| crystal | symmetry | system | theory | mean atomic volume [Å³ per atom] |
|---|---|---|---|---|
| CoTeS | #156 | - | r2SCAN+rVV10 | 18.7 |
| BaxCa1−xO (x = 0.492) | #225 | configurationally random alloy | DFT (r2SCAN) | 17.5 |
| Zr2AsTe2 | #166 | - | r2SCAN+rVV10 | 26.2 |
| V1.5Nb0.5O5 | C2/c | random alloy | DFT (r2SCAN) | 10.7 |
| NiMnxCu1−xF6 (x = 0.75) | #148 | configurationally random alloy | r2SCAN+U | 11.4 |
| Zr1−xHfx (x = 0.5) | #194 | configurationally random alloy | DFT (r2SCAN) | 22.9 |
| Cu2ZnGe0.25Sn0.75S4 | #121 | configurationally random alloy | DFT (r2SCAN) | 19.5 |
| Sr-Ru-Ga compound Sr2RuGa | #160 | - | r2SCAN+rVV10 | 32.2 |
| Ca0.25Sr0.75SiO3 | P-1 | random alloy | DFT (r2SCAN) | 13.8 |
| CdTe1−xSex (x = 0.886) | #216 | configurationally random alloy | r2SCAN+rVV10 | 29.0 |
| Cr2Ga0.5Al0.5C | P63/mmc | random alloy | DFT (r2SCAN) | 11.8 |
| gallium titanium nitride (GaTi8N4) | #87 | - | DFT (r2SCAN) | 12.5 |